First-principles data

Task: estimate the PET-OMat-S (machine-learned potential) result for In3AlN4 [Cm].
Answer: E_f -0.28 eV per atom

Q: What does DFT-r2SCAN give for a two-dimensional structure of SbGaSe₂Te (in-plane ε_xx = ε_yy = -0.5%)?
A: The calculated minimum direct band gap is 1.140 eV.

Q: What does DFT-r2SCAN give for WSnS4 [Imma]?
A: The E_f is -0.51 eV per atom.

Q: What does DFT-PBE give for intermetallic Ta₂MoCo₉ [No. 160] (under biaxial strain of +1.6% in the (0001) plane)?
A: The calculated electronic band gap is 0.00 eV.

Q: What does PET-OMat-S (machine-learned potential) give for AuCuSn2 [P-3m1] (+2.4% uniaxial strain along [0001])?
A: The average volume per atom is 21.7 Å^3/atom.

Task: estimate the PET-OMAD-S+D3(BJ) (machine-learned potential) result for ordered Sc₀.₁₂₅Ga₀.₅Al₀.₃₇₅N [No. 6].
Answer: average volume per atom 11.2 Å^3/atom

Task: estimate the DFT-PBEsol result for RbSn₂Sb₃O₁₂ [No. 148].
Answer: hole effective mass m_h* harmonically averaged over directions 5.648 m0

Task: estimate the PET-MAD-S 1.6 (machine-learned potential) result for the ruthenium cobalt nickel silicide RuCoNi₂Si₈ [No. 160] (2 GPa).
Answer: average volume per atom 13.2 Å^3/atom